Within optB88-vdW, the (110) surface of PdSe2 in Pa-3 (4.5 Å film) is found to have an electron affinity of 5.15 eV. When PdSe2 (Pbca) is measured, the electron affinity is 4.35 eV (nanostructure, 10.5 nm thick nanosheet). A sheet of Ga2SeS in Cm (4 layers) was studied in PBE0@PBE (remark: doubtful), where its electron affinity equals 3.11 eV. Within PBEsol, a (010)-oriented CaMgF4 surface in Cmmm (d_slab = 14.3 Å) is found to have an electron affinity of 2.60 eV. An ultrathin sheet of skippenite (Bi2Se2Te) in R-3m (2 layers thick) was studied in PBE0@PBE, where its electron affinity equals 4.38 eV.